Formula, Symmetry, System, Functional, Calculated minimum vertical band gap [eV], Direction-averaged hole mass m_h (harmonic mean) [m0], experimental value
GeBi2Te4, R-3m, "+2% biaxial strain in the (10-10) plane, other dimensions held", HSE06, 1.197, 0.319, unstrained GeBi2Te4 (R-3m): band gap 0.23 eV